Simulation summary

perovskite BaTiO$_{3}$ with 1 Bi and 1 Li both substituting for Ba per 8 formula units, lowest arrangement found, stress-free, space group P4mm by r2SCAN+rVV10 (remark: not checked against measurements) → Li effective coordination number 4, greatest distance of any Li atom from its ideal site 1.43 Å, mean distance between bismuth and its coordinating neighbours 2.314 Å, d$_{min}$ of Bi bonds 2.275 Å, Bi effective coordination number 4.7, greatest distance of any Bi atom from its ideal site 0.75 Å